First-principles data

## triclinic Rb$_2$Mn$_3$O$_4$ (P-1, #2), substitutional aluminum on the manganese site (site 2 of 2), 1-in-12 replacement
r2SCAN+rVV10 results
remark: not the ground state
substitutional energy: -2.40 eV

## RuNiSi (P3m1), Zn substituting for Ni (next to 3 Ni, 6 Ru and 5 Si), 1 in 12
r²SCAN results
substitutional energy: 1.11 eV